Computed values

When zinc blende GaN with Mg on 4.17% of the cation sites and Sn on 4.17% of the cation sites (stress-free, one quasi-random Ga44Mg2Sn2N48 cell) is calculated with LDA (remark: not checked against measurements), the lattice constant a is 4.483 Å.
We ran ωB97X-D3(BJ) on the bimolecular gas-phase abstraction step F + SiCl(CH3)3 → SiCl(CH2)(CH3)2 + HF and found that its C-H distance (reacting bond in the first reactant) is 1.10 Å, its C-H Mayer bond order (reacting bond in the first reactant) is 0.93 and its Hirshfeld charge on the C at the reaction site in the first reactant is -0.24 e.
When an ordered monolayer of the phosphonic acid C6H6F9O3P (R-PO(OH)2 → RPO3H* + ½ H2, R = 1H,1H,2H,2H-perfluorohexyl) on adsorbate-free Ta(110) surface (3.26 molecules/nm², 1 per cell) is calculated with BEEF-vdW on rev-vdW-DF2 geometries (remark: not checked against measurements), the reaction energy per molecule (from the uncoated surface and the gas, negative if favourable) is -3.09 eV and the work function of the uncoated surface is 4.99 eV.
We ran r²SCAN+rVV10 on fluorinated α-Al2O3(0001), with 15.3 bridging F per nm², after adsorbing 4.4 HF per nm² (1.37 nm² cell) (remark: a rebuilt layer, which a real surface needn't reach; from a provisional projection) and found that its mean ICOHP of the intact back bonds to Al before the modification (surface O bonded to 1 H of the added atoms) is -4.57 eV and its mean ICOHP of the intact back bonds to Al after the modification (surface O bonded to 1 H of the added atoms) is -4.40 eV.
We ran a mean-field microkinetic model on r²SCAN+rVV10//rev-vdW-DF2 (worse than guessing on published processes) on a two-step thermal ALD cycle Cu(hfac)(cod) → O2 depositing Cu on Cu(111) (doses: 10 Pa for 2 s then 100 Pa for 10 s, with 5 s purges, cod: 1,5-cyclooctadiene, hfac: hexafluoroacetylacetonate) (remark: this model missed its lab check; the growth of metal is probably false, as such processes give oxides; the precursor already loosens a ligand as it lands; the model has no sink for the precursor's carbon, so any that stays limits growth; saturation is unsure, as dense layers rebuild the surface; no growth of Cu, with solid CuO favoured; that may be false, as this functional puts deposition too far uphill) and found that its net Cu growth per cycle (300 °C) is 0.00 atoms/nm² and its net Cu growth per cycle (400 °C) is 0.00 atoms/nm².
When a shorted metal-ferroelectric-metal structure of Pca2_1 Hf0.5Zr0.5O2(111) with Ru(0001) as top and bottom electrodes (6 cation planes thick, ordered alloy, hcp Ru strained to fit the film, abrupt single-domain model, polarization counted from cubic fluorite, with In in place of all the outermost cations and 1/2 O removed for each outermost cation at its top interface, at the bottom electrode) is calculated with RPBE on r²SCAN+rVV10 geometries (remark: the same calculation in r2SCAN+rVV10 missed its lab check; includes any change in the interface's bonding), the change in the electron barrier on polarization switching (pointing away from the electrode minus toward it) is -0.10 eV.
When a platinum interstitial defect in zinc-blende GaAs (F-43m, cubic) (charge +1, spin 1/2, about C1 symmetry, nucleus: As with 1 Pt at 2.36 Å and 3 Ga at 2.44 to 2.75 Å, with the most spin) is calculated with HSE06, the quadrupole coupling eQVzz/h of ⁷⁵As is 92.2 MHz, the field-gradient asymmetry η is 0.72, the net spin on the atom (in its Voronoi cell) is 0.427 electrons, the net s spin on the atom (in its PAW sphere) is 0.006 electrons and the net p spin on the atom (in its PAW sphere) is 0.214 electrons.
We ran HSE06 on a defect pair of a substitutional zirconium impurity at the silicon site and a hydrogen interstitial defect in alpha-quartz SiO2 (P3_221, trigonal) (global-minimum configuration found for each charge state) (remark: not checked against measurements) and found that its change in formation energy at a hydrostatic volume change of -1.5% (charge +1, Fermi level at the valence band top) is 60 meV, its change in formation energy at a hydrostatic volume change of +1.5% (charge +1, Fermi level at the valence band top) is -55 meV, its change in formation energy at -2% biaxial strain in the (001) plane (charge +1, Fermi level at the valence band top) is 137 meV, its change in formation energy at +2% biaxial strain in the (001) plane (charge +1, Fermi level at the valence band top) is -128 meV, its change in formation energy at -1% strain under uniaxial stress along [100] in the most favourable orientation (charge +1, Fermi level at the valence band top) is -18 meV and its change in formation energy at +1% strain under uniaxial stress along [100] in the most favourable orientation (charge +1, Fermi level at the valence band top) is -61 meV.
When NiCl adsorbed on Si-terminated NiSi2(111) precovered with 15.6 Si per nm² (1.15 nm² cell) is calculated with rev-vdW-DF2 (remark: an adsorbed state may be short-lived), the shortest bond from adsorbate Ni to surface Si is 2.11 Å, the shortest bond from adsorbate Cl to surface Si is 2.30 Å and the Ni-Cl bond length within the adsorbate is 2.31 Å.
We ran r²SCAN+rVV10 on rev-vdW-DF2 geometries on an ordered monolayer of the carboxylic acid C11H5F17O2 (R-COOH → RCOO* + ½ H2, R = 1H,1H,2H,2H-perfluorodecyl) on bare Pt(111) (remark: this kind of calculation missed its lab check) and found that its packing density with the lowest energy per molecule (out of 2.5, 3 and 3.75) is 3.00 molecules/nm².
When a defect pair of a substitutional sulfur impurity at the phosphorus site and a gallium monovacancy in zinc-blende GaP (global-minimum configuration found for each charge state) is calculated with HSE06 (remark: the spin is unsure; not checked against measurements), the transition level above the valence band top at a hydrostatic volume change of -1.5% (0/-1) is 0.537 eV, the transition level above the valence band top at a hydrostatic volume change of +1.5% (0/-1) is 0.564 eV, the transition level above the valence band top at +2% biaxial strain in the (001) plane in the most favourable orientation (0/-1) is 0.437 eV, the transition level above the valence band top at -1% strain under uniaxial stress along [110] in the most favourable orientation (0/-1) is 0.481 eV and the transition level above the valence band top at +1% strain under uniaxial stress along [110] in the most favourable orientation (0/-1) is 0.533 eV.
We ran r²SCAN on an H atom (neighbours Ga at 1.55 Å (which has 4 O), Ga at 1.95 Å (3 O); nearest O at 2.54 and 2.55 Å) at an O vacancy holding one H (charge -1; as H on metal; the missing O was bonded to 3 Ga; nearest metals Ga at 1.5 Å, Ga at 1.8 Å, Ga at 2.2 Å, Ga at 3.3 Å and Ga at 3.4 Å) in glassy Ga2O3 (remark: such values missed their lab check, which had only other elements; a learned potential made the glass; metals trap two of the electrons) and found that its quadrupole coupling C_Q of ²H is 0.084 MHz and its field-gradient asymmetry η is 0.20.
When the reaction NiCp2* + O* → Ni(cyclo[CCHCHCHCH])(Cp)* + OH* on Ni(111) is calculated with harmonic transition-state theory on r²SCAN+rVV10//rev-vdW-DF2 (remark: the same calculation in rev-vdW-DF2 missed its lab check on barriers; an adsorbate's ring lies on the surface, and has nearly left its metal), the log10 of the backward rate constant in s⁻¹ (300 °C, per site at unit coverages) is -11.6.
When a defect pair of a substitutional aluminum impurity at the lanthanum site and a substitutional aluminum impurity at the lanthanum site in hexagonal La2O3 (P-3m1, trigonal) (charge +1, spin 1/2, about C1 symmetry, nucleus: O with 5 La at 2.74 to 2.81 Å and 6 O at 2.96 to 3.14 Å, with the most spin) is calculated with r²SCAN on HSE06 geometries (remark: in a test radical the isotropic part was over 25% off the all-electron value), the isotropic ¹⁷O hyperfine coupling a is -88.5 MHz and the axial ¹⁷O hyperfine coupling b (A∥ = a + 2b) is -117 MHz.
When a Ga atom (bonded to 4 O; to 5 O without the defect; 2.29 Å from the defect) at an O vacancy (charge +2; the missing O was bonded to 1 In and 3 Ga; nearest metals Ga at 2.2 Å, Ga at 2.3 Å, Ga at 2.3 Å, In at 2.7 Å and Ga at 3.0 Å) in a-In-Ga-O (cation ratio In:Ga = 1:1) is calculated with HSE06 on r²SCAN geometries (remark: such values missed their lab check; a learned potential made the glass), the quadrupole coupling C_Q of ⁷¹Ga is 33.6 MHz.
When a defect pair of a substitutional cadmium impurity at the gallium site and a substitutional magnesium impurity at the gallium site in wurtzite GaN (P6_3mc, hexagonal) (charge 0, spin 1, about Cs symmetry, nucleus: Ga with 4 N at 1.92 to 1.94 Å, 1.92 Å from the atom with the most spin, mean of 2 alike) is calculated with PBEsol on HSE06 geometries, the quadrupole coupling eQVzz/h of ⁶⁹Ga is 6.73 MHz and the net spin on the atom (in its Voronoi cell) is 0.000 electrons.
We ran B3LYP-D4/C-PCM on the first transition state in the aqueous cleavage of the Si-B bond of SiH2(OH)-BH3⁻ (a cluster model of boron-doped silicon) by water (helped by H3PO4) (3 further explicit waters, etchant at 1 mol/L, direct path with no adduct; at this point: H transfer) and found that its Si-B distance (bond to the leaving group) is 2.003 Å and its magnitude of the imaginary frequency is 501 cm-1.
We ran r²SCAN on an In atom (bonded to 7 O at 2.10 to 2.44 Å) in a-In-Ga-O (cation ratio In:Ga = 2:1) (melt-quench model no. 8, without defects) (remark: such values missed their lab check, which had only other elements; a learned potential made the glass) and found that its quadrupole coupling C_Q of ¹¹⁵In is -196 MHz and its field-gradient asymmetry η is 0.89.
We ran HSE06 on a defect pair of a substitutional magnesium impurity at the zirconium site and a substitutional nitrogen impurity at the oxygen site in baddeleyite (ZrO2) (global-minimum configuration found for each charge state) (remark: not checked against measurements) and found that its relaxation volume (charge 0) is 0.1 Å³.
When the CCCHCHO + O → CCCHCO + OH reaction with all species adsorbed on Ir(100) is calculated with optB88-vdW//rev-vdW-DF2 (remark: not checked against measurements), the reaction energy (each species adsorbed separately) is -0.26 eV.
When the band of the bend of SiH bonded to two Ge and Si (4 modes per cell) at the reacting site before the step H* + H* → H2(g) (at the two atoms of one dimer (Si-H and Si-H)) on otherwise clean Si0.25Ge0.75(001)-2×1 (cell area 2.5 nm²) is calculated with rev-vdW-DF2 (remark: not checked against measurements), the infrared intensity (per cell, field normal to the surface) is 0.5 km/mol.
We ran HSE06 on a near-interface Si dangling bond (three O neighbours) with an extra Br, SiO2 on Si(110) (within non-crystalline SiO2, 4.3 Å from interface no. 2) (remark: one site in one model; the site was built around H, so may be tight; a lower structure may be missing; not checked against measurements) and found that its passivation reaction energy (negative if exothermic) exchanging atoms with Br2 molecules (Fermi level at mid-gap of Si) is -2.35 eV and its passivation reaction energy (negative if exothermic) from HBr, releasing 1/2 H2 (Fermi level at mid-gap of Si) is -1.80 eV.
When an O atom (bonded to 1 H at 0.97 Å and 2 In at 2.10 to 2.15 Å; bonded to the added H; 1.1 Å into the amorphous In3GaZn2O8 from the interface) at an O vacancy with added 2 H (charge +4; 2.3 Å into the amorphous In3GaZn2O8 from the interface) in a stack of a-Al2O3 on a-In3GaZn2O8 is calculated with r²SCAN ΔSCF on HSE06 geometries (remark: atoms' shifts narrowly missed their lab check; one small model of the interface; includes a wider rearrangement of the stack; an unsure alignment; the passivant doesn't stay bonded at the defect; the defect has rebonded away from its first site), the core-level O 1s binding-energy shift (relative to the same atom without the defect) is 2.83 eV.
We ran r²SCAN ΔSCF on an In atom (with a share of the trapped electrons; neighbours O at 2.12, 2.13, 2.22 and 2.25 Å; nearest metal In at 2.85 Å; 1.96 Å from the defect) at an O vacancy (charge 0; the missing O was bonded to 3 In and 1 Zn; nearest metals In at 2.0 Å, In at 2.1 Å, In at 2.5 Å, Zn at 2.8 Å and In at 3.0 Å) in a-In-Zn-O (cation ratio In:Zn = 2:1) (remark: not checked against measurements; a learned potential made the glass; it may ionize in a larger cell) and found that its core-level In 3d binding-energy shift (relative to its element's mean in the defect-free film) is -0.20 eV.
When a substitutional vanadium impurity at the tin site in rutile SnO2 (total magnetic moment 1 μB for q = 0 and 2 μB for q = -1) is calculated with r²SCAN (remark: one charge would lose its carrier to a band; such values missed their lab check), the relaxation energy (charge 0, from the geometry of charge -1) is 0.76 eV, the Huang Rhys factor (charge 0, from the geometry of charge -1) is 11, the effective phonon energy (charge 0, along the 0/-1 configuration coordinate) is 66 meV, the effective phonon energy (charge -1, along the 0/-1 configuration coordinate) is 64 meV and the emission width at 0 K (hole capture at charge -1) is 0.54 eV.
When an O atom (neighbours Ga at 1.87 Å (which has 4 O), In at 2.14 Å (4 O), In at 2.15 Å (5 O); 3.89 Å from the defect) at interstitial H (charge -1; as H on metal; nearest metals In at 1.8 Å, In at 2.3 Å, Ga at 2.4 Å, Ga at 2.7 Å and Ga at 3.1 Å) in amorphous phase of In-Ga-Zn-O with 1:3:2 cation stoichiometry is calculated with LAK ΔSCF on r²SCAN geometries (remark: not checked against measurements; a learned potential made the glass; usually not the lowest form at this charge; includes a lasting rearrangement of the glass; without the cell's charged background, about 0.2 eV higher per unit of positive charge), the core-level O 1s binding-energy shift (relative to its element's mean in the defect-free film) is -0.02 eV.
We ran HSE06 on Bi on Si's site next to Se on Si's site in diamond cubic Si (Fd-3m) (charge 0, spin 1/2, about C3v symmetry, nucleus: Bi with 3 Si at 2.62 to 2.63 Å and 1 Se at 3.16 Å, part of the defect, 3.86 Å from the atom with the most spin) (remark: probably depends on the cell's size; rough, as it's sensitive to the k-mesh; the isotropic part lacks core polarization) and found that its isotropic ²⁰⁹Bi hyperfine coupling a is 235 MHz and its axial ²⁰⁹Bi hyperfine coupling b (A∥ = a + 2b) is 1.62 MHz.
When Cr-doped monoclinic HfO2 (P21/c) with Cr on 12.5% of cation sites and charge-compensating vacancies on 3.12% of O sites (σ = 0, single SQS configuration, Hf28Cr4O62) is calculated with r²SCAN+rVV10 (remark: not checked against measurements), the energy relative to the polar Pca21 phase is -49.8 meV per formula unit.
We ran optB86b-vdW on r²SCAN geometries on vacancy-assisted silver migration in OsAl (Pm-3m, cubic) (on the Al sublattice, in a pair with one Al vacancy) (remark: not checked against measurements; an upper bound; activation energies built on it missed their lab check) and found that its migration barrier (in all three dimensions) is 3.02 eV and its top of the highest hop in which the guest moves (above the lowest guest-vacancy pair) is 0.82 eV.
We ran harmonic transition-state theory on optB88-vdW//rev-vdW-DF2 on the decomposition of adsorbed Si3H8 to adsorbed SiH3SiHSiH3 and adsorbed H on silicon-terminated C54 TiSi2(111) with 8.8 preadsorbed bromine atoms per square nanometer (surface cell area 1.36 nm²) (remark: the same calculation in rev-vdW-DF2 missed its lab check on clean surfaces' barriers; the layer has a lower arrangement that the search missed; the surface itself rearranges; counts from the reactant's rearranged layer; the top may be too high, as its layer is in a higher form than the reactant's; the search may have missed a lower arrangement of the layer; may include a further rebuilding of the surface; the layer is metastable) and found that its log10 of the reaction probability per collision from the gas (300 °C, if the layer doesn't block it) is -19.8.
We ran HSE06 (relaxed in HSE06) on F_O in amorphous Ga-Zn oxide (Ga:Zn = 1:1) (site average) (remark: a learned potential made the glass; not checked against measurements; some of its traps are shallow in r2SCAN, and may ionise in a larger cell) and found that its transition level below conduction band (+1/-1) is -0.19 eV.
We ran r²SCAN+rVV10 on rescaled rev-vdW-DF2 geometries on diffusion of subsurface O toward the Al/Rh-terminated RhAl(110) surface (oxygen at 1.3 atoms per nm², moving from its lowest energy minimum at depths of 2.15 to 4.3 Å to its lowest at depths up to 2.15 Å) (remark: not checked against measurements) and found that its overall barrier (without zero-point energy) is 0.23 eV.